r²SCAN+rVV10 run on TlNbOF₄ (space group Pmna) finished: net magnetic moment μ = 0.00 Bohr magnetons per atom
DFT (r2SCAN) run on Cr₂AlC MAX phase (space group P6₃/mmc) finished: net magnetic moment μ = 0.00 Bohr magnetons per atom
DFT (r2SCAN) run on LiCu₂S₂ (space group I4/mmm) finished: net magnetic moment μ = 0.00 Bohr magnetons per atom
DFT-PBEsol run on Tl2LaICl4 (space group P4/mmm) finished: net magnetic moment μ = 0.00 Bohr magnetons per atom
DFT (r2SCAN) run on BiB₃O₆ (space group R3) finished: net magnetic moment μ = 0.00 Bohr magnetons per atom
rev-vdW-DF2 run on KPtSc2Te6 (space group R-3m) finished: net magnetic moment μ = 0.00 Bohr magnetons per atom
r²SCAN+D4 run on YCuOS (space group Cmme) finished: net magnetic moment μ = 0.00 Bohr magnetons per atom
r²SCAN+rVV10 run on Lu₃Ir₂Si₃ (space group Cmcm) finished: net magnetic moment μ = 0.00 Bohr magnetons per atom